CCo2 [Pnnm, orthorhombic] was studied in GGA-PBEsol (remark: doubtful: the average over energy may be far from the value at the Fermi level itself, and can even change the other way), where its density of states within about 0.2 eV of the Fermi energy equals 0.923 states/eV per atom. Within GGA-PBEsol, Al8As4BiP2Sb [I-42m, tetragonal] (constrained to the Ga8P2As4BiSb lattice) is found to have an electron effective mass m* of 0.30 m_0. B4InMn2W [Pmmm, orthorhombic] was studied in PET-OMat-S (machine-learned potential), where its ΔEf equals -0.20 eV per atom. HfGaB4 [Immm] (on the lattice of AlGaB4) was studied in r²SCAN, where its mean nearest-neighbor separation equals 1.968 Å and its mean Hf-site bond distance (CN = 12) equals 2.426 Å. MnN2Pd [I-42d, tetragonal] (uniaxial [100] strain of -1.2%) was studied in PET-MAD-S 1.6 (machine-learned potential), where its average volume per atom equals 11.1 Å³/atom. Pb2CdI6 [P-31m] was studied in LDA (remark: without LO-TO splitting), where its ω_max(Γ) equals 132 cm⁻¹. Ti2W [P-1, triclinic] was studied in GGA-PBEsol, where its average volume per atom equals 15.9 Å³/atom. SeTi [Pnma, orthorhombic] ((001) plane strained biaxially by -3.6%, remaining dimensions unchanged) was studied in GAM, where its spectral reflectance at 589 nm equals 47.98 %, its n(589 nm) equals 3.071, its k (589 nm) equals 2.654, its n(193 nm) equals 1.775 and its k (193 nm) equals 2.439. Cu5Ni3 [Cmmm, orthorhombic] was studied in MACE-MPA-0 (machine-learned potential), where its ΔEf equals 0.02 eV per atom. Within PET-MAD-S 1.6 (machine-learned potential), HgPbS2 [I-42d, tetragonal] (remark: without LO-TO splitting) is found to have an ω_max(Γ) of 267 cm⁻¹. Within LDA, CSi [P3m1, trigonal] is found to have an electron effective mass m* of 0.35 m_0. Experimentally, CSi (α, P63mc) has an electron mass of 0.6 m_e (averaged effective mass). Ti2U [Fd-3m, cubic] was studied in GGA-PBEsol (remark: without LO-TO splitting), where its ω_max(Γ) equals 300 cm⁻¹. Within MACE-MPA-0 (machine-learned potential), BBa2BrO3 [P321, trigonal] (remark: without LO-TO splitting) is found to have an ω_max(Γ) of 1184 cm⁻¹. Within GGA-PBEsol, Cu3Ga [Fm-3m, cubic] (constrained to the Co3Ga lattice) is found to have a second-order elastic constant C44 of 143.2 GPa and a VRH Poisson's ratio of 0.409. CuNiY [Pmma, orthorhombic] ((100) plane strained biaxially by +2%, remaining dimensions unchanged) was studied in HSE, where its computed electronic band gap equals 0.00 eV. Within vdW-DF-cx, Mg4SSe3 [Amm2] (+3.6% biaxial strain in the (001) plane) is found to have a directionally averaged hole effective mass (harmonic mean) of 0.576 m_0. Within GGA-PBEsol, O2Sc3Sn [P63/mmc, hexagonal] (applied [0001]–[1-100] shear of +0.75%) is found to have a density of states within about 0.4 eV of the Fermi energy of 0.488 states/eV per atom, an elastic strain energy of 0.214 meV/atom and a shear stress τ of 0.649 GPa. Within MS2, AgAlIn4Se8 [P-42m, tetragonal] is found to have a computed Eg^dir of 0.899 eV. B2CRh2Y [I4/mmm, tetragonal] (at a pressure of 5 GPa) was studied in HSE, where its lowest zone-center optical phonon frequency (negative if imaginary) equals 114.7 cm⁻¹. Within HSE, Hg2Pb2SSe3 [P3m1, trigonal] is found to have an average volume per atom of 33.4 Å³/atom. Within LDA, AlIn2N3 [P3m1, trigonal] is found to have a directionally averaged hole effective mass (harmonic mean) of 0.270 m_0. Within HSE, Hf2NiSi2 [C2/m, monoclinic] ((001) biaxial strain, ε = -2.4%) is found to have an average volume per atom of 15.1 Å³/atom. Within GGA-PBEsol, KRb2Ag3O6 [C2/m] is found to have a ΔEf of -0.73 eV per atom. Within r²SCAN, Al3Ga2P5 [R3m, rhombohedral] is found to have an average volume per atom of 20.4 Å³/atom. Within LDA (VWN), AgCoRu [Pmm2, orthorhombic] is found to have a magnetic moment per atom of 0.60 μB per atom. AlFeH6K [P312, trigonal] was studied in HSE, where its ΔEf equals -0.20 eV per atom. O10P2Sr2U [C2/m, monoclinic] was studied in LDA+U, where its computed Eg^dir equals 3.288 eV. Within PET-OMAD-S (machine-learned potential), Ir7Pb6Y4 [Im-3m, cubic] (constrained to the Y4Ir7Ge6 lattice) is found to have an arithmetic mean of the Voigt and Reuss shear moduli of 123.1 GPa, a Hill-averaged Young's modulus of 327.2 GPa, a second-order elastic constant C11 of 477.0 GPa, a second-order elastic constant C12 of 240.9 GPa, a second-order elastic constant C44 of 126.6 GPa and a VRH Poisson's ratio of 0.329. Within EV93, Au2In6Pd [C2/m, monoclinic] (Immm site ordering) is found to have a density of states within about 0.4 eV of the Fermi energy of 0.347 states/eV per atom. Within AM05, Ag3F7Fe [Cmmm, orthorhombic] is found to have a computed electronic band gap of 0.00 eV. Within LDA, B3Mo [R-3m, rhombohedral] (remark: doubtful: it includes the strain energy of another functional's geometry) is found to have a ΔEf of -0.33 eV per atom. Within TASK, S12WY6 [R-3, rhombohedral] ((0001) biaxial strain, ε = -2.4%) is found to have a computed Eg^dir of 1.265 eV.